DFT results

[embedded-cluster CASCI(3,5) on r2SCAN orbitals] Rb2NaGaF6:Cr3+ (4.7 GPa): energy of the ²E state = 1.966 eV, ⁴T_2 absorption band maximum = 1.813 eV, hν_em = 1.490 eV
[our DFT code and PySCF (periodic CASCI)] Rb2NaAlF6:Cr³⁺ at 8 GPa: energy of the ²E state = 1.943 eV, Stokes shift (4T2) = 0.359 eV, hν_em = 1.681 eV
[our DFT code and PySCF (periodic CASCI)] Mo³⁺ in K2NaAlCl6: energy of the ²E state = 1.184 eV, Stokes shift (4T2) = 0.533 eV, hν_em = 1.184 eV
[VASP and PySCF (embedded CASSCF)] Cs2LiScF6:Cr3+ (4 GPa): energy of the ²E state = 2.441 eV, Stokes shift (4T2) = 0.358 eV, hν_em = 1.417 eV
[embedded-cluster CASCI(3,5) on r2SCAN orbitals] Cs2LiInCl6:Mo³⁺ at 7 GPa: energy of the ²E state = 1.213 eV, Stokes shift (4T2) = 0.511 eV, hν_em = 1.213 eV
[our DFT code and PySCF (periodic CASCI)] K2NaAlBr6:Mo³⁺: energy of the ²E state = 1.149 eV, Stokes shift (4T2) = 0.481 eV, hν_em = 1.149 eV
[our DFT code and PySCF (periodic CASCI)] Rb2KGaCl6:Cr³⁺: energy of the ²E state = 1.698 eV, ⁴T_2 absorption band maximum = 1.449 eV, hν_em = 1.130 eV
[embedded-cluster CASCI(3,5) on r2SCAN orbitals] K2LiAlF6:Cr3+ (7 GPa): energy of the ²E state = 1.947 eV, ⁴T_2 absorption band maximum = 1.974 eV, Stokes shift (4T2) = 0.327 eV, hν_em = 1.648 eV
[our DFT code and PySCF (periodic CASCI)] Cr³⁺ in Cs2NaInBr6: energy of the ²E state = 1.643 eV, ⁴T_2 absorption band maximum = 1.220 eV, hν_em = 0.900 eV
[our DFT code and PySCF (periodic CASCI)] Cs2LiInF6:Cr³⁺ at 7 GPa: energy of the ²E state = 1.920 eV, Stokes shift (4T2) = 0.494 eV, hν_em = 1.410 eV
[VASP and PySCF (embedded CASSCF)] Cr³⁺ in Rb2NaScF6: energy of the ²E state = 2.444 eV, ⁴T_2 absorption band maximum = 1.742 eV, hν_em = 1.416 eV
[embedded-cluster CASCI(3,5) on r2SCAN orbitals] Rb2NaScCl6:Cr3+ (1 GPa): energy of the ²E state = 1.729 eV, ⁴T_2 absorption band maximum = 1.427 eV, hν_em = 1.108 eV